r2SCAN+D3(BJ) gives AuGaTe2 (P1) (+0.5% biaxial strain in the (001) plane) (remark: without LO-TO splitting) a highest Γ-point phonon frequency of 241 1/cm.